DFT results

r2SCAN+SOC predicts that AlBa2O6Ru (Fm-3m) (remark: not the ground state) has a magnetic moment per atom of 0.30 μ_B/atom.
DFT-r2SCAN gives GaIn2N3Ti9 (P-3m1) a calculated energy gap of 0.00 eV.
BLYP gives the (11-20) surface of K2Na2HgAs2 (R-3m) (13.3 Å film) a calculated minimum direct energy gap of 0.469 eV.
DFT-PBEsol predicts that a neutral interstitial C atom (C_i) in Mg4SbSn (P4/mmm) (48-atom simulation cell) has a density of states within about 0.4 eV of the Fermi energy of 0.347 states/eV per atom.
DFT-r2SCAN predicts that a substitutional Sc impurity at the Zr site (ScZr) (15-fold site) in AlNZr3 (Cmcm) (1 of 18 replaced) has a substitutional energy of 0.11 eV.
DFT-r2SCAN predicts that a (11-20)-oriented slab of GeLaRh (thickness ≈ 8 Å, indices referred to the ordered cell, Si substituted for the outermost Ge) has a WF of 3.79 eV.
PET-OMat-S (machine-learned potential) predicts that Sr2Pt2AlGa3Si2 (C2) has an enthalpy of formation of -0.70 eV atom⁻¹.
PBEsol+DMFT gives a CaCoGe2Mn(100) slab (I-4m2) (3.9-Å-thick slab) a highest long-lived on-site d-electron moment in the paramagnetic (PM) phase of 3.436 μ_B and a max. d-shell μ_inst of 3.592 μ_B.